Compound & Space group & Method & Result \\
\hline
Ni$_3$FeY$_2$Ge$_4$ & P$\bar{4}$m2 & r2SCAN & ρ × λ (worst axis) 60.2 ×10⁻¹⁶ Ω m² \\
VNa$_2$RbS$_4$ & I$\bar{4}$2m & r²SCAN+rVV10 shifted to the HSE06 gap & calculated excess of the optical onset over the energy gap 0.01 eV; direct optical absorption onset E$_{onset}$ at 10 μm⁻¹ 2.70 eV; direct optical absorption coefficient α at λ = 589 nm 0.00 per μm; η$_{max}$ of an ideal 0.5 μm thick solar cell (direct transitions only) 14.0 % \\
BiSb$_3$O$_9$ & P2$_1$/m & r2SCAN & average Bader volume of Bi 16.7 Å^3; average Bader volume of Sb 9.1 Å^3; average Bader volume of O 13.5 Å^3 \\
Rh18Zn11B8 & P4/mbm & r2SCAN & heat of formation -0.5 eV/atom \\
Ga$_2$MoTi$_3$ & P4/mmm & r2SCAN & V/N 16 A^3/atom \\
Cu6AuSi & Amm2 & r2SCAN & V/N 12 A^3/atom \\
CuSi$_2$P$_3$ & Imm2 & r2SCAN & B/G 1.66; P-wave velocity V$_P$ 7.60 km s⁻¹; S-wave velocity V$_S$ 4.39 km s⁻¹; average elastic wave velocity v$_m$ 4.88 km s⁻¹; Debye temperature θ$_D$ 555 K; amorphous limit of the lattice thermal conductivity 1.3 W/(m·K) \\
Al$_2$Cu$_3$PdHf$_2$ & P$\bar{4}$m2 & r2SCAN & heat of formation -0.5 eV/atom \\
AgCu$_7$ & I4/mmm & r2SCAN & shear modulus 49.6 GPa; E 134 GPa; Poisson's ratio ν 0.35; density 9.41 g/cm³; bulk modulus B 152 GPa; A$_U$ 1.8 \\
AlPdPr & P$\bar{6}$2m & r2SCAN & incompressibility 88 GPa \\
Co$_6$FeMo & P4/mmm & r2SCAN & V/N 11 A^3/atom \\
Sc$_2$MnNa$_3$Se$_6$ & C2/m & r2SCAN & saturation magnetization 0.17 T; Fermi-level spin polarization 100 % \\